{"compound": "monoclinic HfO₂", "system": "W_Hf-Al_Hf, charge -2, spin 3/2, about C1 symmetry, nucleus: W with 6 O at 2.02 to 2.23 Å, part of the defect and with the most spin", "method": "r2SCAN on HSE06 geometries", "site spin magnetisation (Voronoi-cell integration) [electrons]": 2.215}
{"compound": "rutile SnO2", "space_group": "P42/mnm", "system": "Cd on Sn's site, charge -1, spin 1/2, about C2h symmetry, nucleus: Sn with 6 O at 1.99 to 2.08 Å, 2.04 Å from the atom with the most spin, mean of 2 alike", "method": "DD-PBE0 on HSE06 geometries", "site spin magnetisation (Voronoi-cell integration) [electrons]": -0.003}
{"compound": "zinc-blende GaAs", "space_group": "F-43m", "system": "Ga on As's site next to a vacancy of As, charge +2, spin 1/2, about Cs symmetry, nucleus: Ga with 4 Ga at 2.35 to 2.46 Å, part of the defect and with the most spin", "method": "DD-PBE0 on HSE06 geometries", "remark": "probably depends on the cell's size", "site spin magnetisation (Voronoi-cell integration) [electrons]": 0.196}
{"compound": "α-quartz SiO₂", "space_group": "P3₂21, #154", "system": "Ga_Si-As_Si, charge +1, spin 1/2, about C1 symmetry, nucleus: Si with 4 O at 1.60 to 1.63 Å, 3.85 Å from the atom with the most spin", "method": "DD-PBE0 on HSE06 geometries", "remark": "HSE06, which gave the structure, may spread the hole too far", "site spin magnetisation (Voronoi-cell integration) [electrons]": 0.000}
{"compound": "cubic Y2O3", "space_group": "Ia-3", "system": "Si on Y's site next to Si on Y's site, charge +1, spin 1/2, on the Y site with 6 O at a mean 2.28 Å and the Y site with 6 O at a mean 2.28 Å, about C1 symmetry, nucleus: Si with 4 O at 1.65 to 1.70 Å, part of the defect, 3.63 Å from the atom with the most spin", "method": "DD-PBE0 on HSE06 geometries", "remark": "this charge is never the stable one", "site spin magnetisation (Voronoi-cell integration) [electrons]": 0.001}
{"compound": "sinoite (Si₂N₂O)", "system": "substitutional vanadium impurity at the Si site, charge -1, spin 1, about C1 symmetry, nucleus: Si with 1 O at 1.63 Å and 3 N at 1.68 to 1.74 Å, 3.06 Å from the atom with the most spin", "method": "PBEsol on HSE06 geometries", "site spin magnetisation (Voronoi-cell integration) [electrons]": 0.009}
{"compound": "4H-SiC", "space_group": "P6₃mc, #186", "system": "Mo_Si, 4H polytype, charge -1, spin 3/2, on the quasi-cubic site of Si, about Cs symmetry, nucleus: Si with 4 C at 1.84 to 1.90 Å, 3.09 Å from the atom with the most spin, mean of 2 alike", "method": "PBEsol on HSE06 geometries", "site spin magnetisation (Voronoi-cell integration) [electrons]": 0.060}
{"compound": "alpha-Al₂O₃", "space_group": "R3̄c, #167", "system": "Hf_Al-Ge_Al, charge +1, spin 1/2, about C3 symmetry, nucleus: Al with 6 O at 1.83 to 2.05 Å, 2.92 Å from the atom with the most spin, mean of 3 alike", "method": "hybrid DFT (HSE06)", "remark": "this charge is never the stable one", "site spin magnetisation (Voronoi-cell integration) [electrons]": -0.001, "p-orbital spin population in the atom's PAW sphere [electrons]": -0.001}
{"compound": "Si", "system": "Se_Si-Pt_Si, charge 0, spin 1, about C3v symmetry, nucleus: Si with 4 Si at 2.36 Å, 7.7 Å from the atom with the most spin, mean of 6 alike", "method": "hybrid DFT (HSE06)", "remark": "the ground state is unsure; sensitive to the k-mesh", "site spin magnetisation (Voronoi-cell integration) [electrons]": 0.013, "PAW-sphere s spin population of the atom [electrons]": 0.001, "p-orbital spin population in the atom's PAW sphere [electrons]": 0.005}
{"compound": "monoclinic ZrO₂", "space_group": "P2₁/c, #14", "system": "V_O-La_Zr, charge -2, spin 1/2, on the O site with 3 Zr at a mean 2.09 Å, about C1 symmetry, nucleus: La with 7 O at 2.26 to 3.16 Å, part of the defect, 3.57 Å from the atom with the most spin", "method": "hybrid DFT (HSE06)", "site spin magnetisation (Voronoi-cell integration) [electrons]": 0.017, "p-orbital spin population in the atom's PAW sphere [electrons]": 0.001, "integrated d spin density inside the atomic PAW sphere [electrons]": 0.001, "f-projected spin magnetization within the atom's PAW sphere [electrons]": 0.001}
{"compound": "HfSiO4", "space_group": "I41/amd", "system": "La on Hf's site next to interstitial H, charge -1, spin 1/2, about C1 symmetry, nucleus: Hf with 8 O at 2.10 to 2.40 Å, 4.07 Å from the atom with the most spin", "method": "PBEsol on HSE06 geometries", "remark": "this charge is never the stable one", "site spin magnetisation (Voronoi-cell integration) [electrons]": 0.013}
{"compound": "GaN", "system": "Fᵢ-Al_Ga, charge 0, spin 1/2, about Cs symmetry, nucleus: F with 1 Al at 1.72 Å, part of the defect, 2.1 Å from the atom with the most spin", "method": "r2SCAN on HSE06 geometries", "remark": "this charge is never the stable one", "site spin magnetisation (Voronoi-cell integration) [electrons]": 0.081}